DFT results

LiBi (201) in P4/mmm, No. 123 by DFT (r2SCAN) → surface energy 0.40 J/m2
La5Sn2Ge (010) in Pbam, No. 55 by r2SCAN+rVV10 → surface energy 1.02 J/m2